{"compound": "interstitial Y in Si-rich a-SiN:H (13 at.% H)", "system": "charge +3, Fermi level at mid-gap, mean over cells' lowest sites", "method": "PBEsol on r²SCAN geometries", "remark": "not checked against measurements; the glass is a bond-switching model", "heat of solution relative to bulk Y [eV]": 0.90, "solution energy (atomic Y reference) [eV]": -3.71}
{"compound": "HfC", "space_group": "Fm-3m", "system": "Ge on C's site", "method": "optB86b-vdW on r²SCAN geometries", "remark": "not checked against measurements", "Ge impurity formation energy, referenced to bulk Ge and diamond [eV]": 3.34}
{"compound": "hexagonal niobium diboride", "space_group": "P6/mmm", "system": "substitutional Ca impurity at the Nb site (Ca_Nb)", "method": "PBEsol on r²SCAN geometries", "remark": "not checked against measurements", "heat of solution of calcium (references: bulk Ca and bulk Nb) [eV]": 1.01}
{"compound": "hexagonal vanadium nitride", "space_group": "P-6m2", "system": "substitutional Nb impurity at the vanadium site (Nb_V), rich limits set by the pure elements or spontaneous vacancies, ignoring other compounds", "method": "PBEsol on r²SCAN geometries", "remark": "not checked against measurements", "Nb impurity formation energy in the V-rich limit, referenced to bulk Nb [eV]": 0.72, "Nb impurity formation energy in the N-rich limit, referenced to bulk Nb [eV]": -2.04}
{"compound": "trigonal ditantalum nitride", "space_group": "P-31m", "system": "substitutional Sb impurity at the N site (Sb_N), the lowest of the inequivalent sites", "method": "RPBE on r²SCAN geometries", "remark": "not checked against measurements", "Sb impurity formation energy, referenced to bulk Sb and N2 [eV]": 9.20}
{"compound": "trigonal ditungsten carbide", "space_group": "P-31m", "system": "substitutional Cd impurity at the C site (Cd_C), the lowest of the inequivalent sites, rich limits set by the pure elements or spontaneous vacancies, ignoring other compounds", "method": "RPBE on r²SCAN geometries", "remark": "not checked against measurements", "Cd impurity formation energy in the W-rich limit, referenced to bulk Cd [eV]": 7.15, "Cd impurity formation energy in the C-rich limit, referenced to bulk Cd [eV]": 7.25}
{"compound": "Zn_i in amorphous La2O3", "system": "charge +1, Fermi level at mid-gap, mean over cells' lowest sites", "method": "PBEsol on r²SCAN geometries", "remark": "not checked against measurements; a learned potential made the glass; charge or spin leaves the guest in some cells; the glass settled further in some cells", "heat of solution relative to bulk Zn [eV]": 0.66, "solution energy (atomic Zn reference) [eV]": -0.92}
{"compound": "cubic purple plague", "space_group": "Fm-3m", "system": "substitutional Si impurity at the Au site (Si_Au)", "method": "r²SCAN", "remark": "not checked against measurements", "heat of solution of silicon (references: bulk Si and bulk Au) [eV]": 1.39}
{"compound": "amorphous TiSi2O6", "system": "one N2 molecule, at one cell's lowest site, centred 3.07 Å from the nearest atom of the undisturbed glass, closest contact N to O 2.94 Å", "method": "PBE0-D3(BJ) on r²SCAN+rVV10 geometries", "remark": "not checked against measurements; a learned potential made the glass", "gas insertion energy E_ins (w.r.t. the free gas, negative for binding) [eV]": -0.30}
{"compound": "Zr", "space_group": "P63/mmc", "system": "interstitial C, most stable site, C next to 6 Zr, C taken from CH4 with release of H2", "method": "RPBE on rescaled r²SCAN geometries", "remark": "the same calculation in r2SCAN missed its lab check on heats of solution", "energy of solution ΔE_sol (ZPE not included) [eV]": -0.32, "impurity solution energy after r2SCAN zero-point correction [eV]": -0.87}
{"compound": "tetragonal dititanium nitride", "space_group": "P42/mnm", "system": "In interstitial defect (In_i)", "method": "RPBE on r²SCAN geometries", "remark": "not checked against measurements; a lower, disordered structure isn't counted", "heat of solution of In from bulk indium [eV]": 6.66}
{"compound": "an extra Co atom in amorphous Zr2Al2O7", "system": "charge +1, Fermi level at mid-gap, mean over cells' lowest sites", "method": "r²SCAN+rVV10 on r²SCAN geometries", "remark": "not checked against measurements; a learned potential made the glass", "heat of solution relative to bulk Co [eV]": 0.92, "solution energy (atomic Co reference) [eV]": -3.97}